First-principles data

Q: What does r2SCAN give for amorphous InGaZnO₄ containing an F_i defect (fluorine incorporated as fluoride, bridging gallium (1.88 Å) and indium (2.39 Å), defect charge -1) (remark: a learned potential made the glass)?
A: The highest harmonic vibrational frequency of the defect atoms (host fixed) is 432 cm^-1 and the Bader partial charge on that fluorine is -0.80 e.